PBE gives Li₇Au₂N₃ (R3̄m) a ρ of 5.684 g/cm3, an average nearest-neighbour interatomic distance of 2.048 Å, an a of 6.377 Å, a cell parameter along the c axis of 12.06 Å and a mean distance d_avg of the 2 nearest atoms from the Au site of 2.068 Å.
HSE06 gives β-NaS (P63/mmc) (+1% uniaxial strain along [0001]) a calculated smallest direct gap of 2.323 eV.